DFT results

When Sc in hcp Ru at the symmetric tilt grain boundary with boundary plane (11-21) and rotation axis [1-100] (Ru-site substitution at the loosest site, GB area per solute 0.84 nm²) is calculated with DFT (r2SCAN) (remark: this method missed its lab check), the E_seg relative to a substitutional site in bulk Ru (negative if bound) is -0.58 eV.